Calculated properties

compound & symmetry & functional & mixing enthalpy with respect to Pmn21 InGaNAs and Pmn21 InGaPAs [meV/atom] \\
\hline
Ga2In2PNAs2 & Pm & MS1 & 25.88 \\